Simulation summary

SnO2 (P21/c), (11-1) surface
functional: r²SCAN+rVV10
ionisation energy: 7.41 eV
experimental value: SnO2 (P42/mnm): ionisation energy 8.6 eV

Ta₁₆Au₃C₈Sb₃ (Imm2)
functional: r²SCAN
E_form: -0.53 eV per atom